First-principles data

hexagonal HgK2As [P6_3/mmc] was studied in DFT-PBEsol, where its near-Fermi-level density of states (DOS, window half-width ≈ 0.2 eV) equals 0.656 states/eV per atom.